Calculated properties

| formula | symmetry | system | functional | remark | core-site defect level (0/-1) above bulk Ev [eV] | charge transition level ε(+1/0) in the bulk, relative to the VBM [eV] | charge transition level ε(0/-1) in the bulk, relative to the VBM [eV] |
|---|---|---|---|---|---|---|---|
| cubic Si (elemental silicon) | Fd-3m, No. 227 | Rh_Si at the 30° Shockley partial, Burgers vector 1/6⟨112⟩, line along ⟨110⟩, glide plane (111), core structure: glide set, with its core atoms paired along the line, one defect per 15.4 Å of line | r²SCAN | not checked against measurements | 0.25 | 0.43 | 0.72 |